cubic TaCo4Ir intermetallic in F-43m; r2SCAN + SOC; spin magnetisation 1.18 T
monoclinic Co2Ni8Pt intermetallic in C2/m; DFT-r2SCAN; volume 11.0 Å³/atom
orthorhombic KU2Se6 (potassium uranium selenide) in Immm; r2SCAN+rVV10; band centre from the Fermi level (filled shells, Se 4p) -2.81 eV
CaSc2Ga9 in P4/mmm; DFT-r2SCAN; reflectance (450 nm) 73 %; reflectance (550 nm) 75 %; reflectance (633 nm) 73 %; reflectance (650 nm) 73 %
monoclinic Cu2PuS3 (copper plutonium sulfide) in P21/m; r2SCAN+rVV10; states at the Fermi level 0.31 per eV per atom
monoclinic Ti2V4Al3 intermetallic in C2/m; DFT-r2SCAN; elastic constant (C11) 240 GPa; elastic constant (C12) 41.6 GPa; elastic constant (C13) 70.1 GPa; elastic constant (C22) 227 GPa; elastic constant (C23) 99.8 GPa; elastic constant (C33) 189 GPa
tetragonal CoPaON in P4/mmm; DFT-r2SCAN; resistivity times mean free path along worst axis 24.3 ×10⁻¹⁶ Ω m²
monoclinic TiNb10 intermetallic in C2/m; DFT-r2SCAN; unscreened plasma energy of free electrons 5.59 eV; least unscreened plasma energy over polarisations 5.50 eV; lowest plasmon 10.57 eV; plasmonic quality −ε1/ε2 at 633 nm 0.21; sunlight absorbed by an opaque piece 30 %; daylight through a 10 nm film 24 %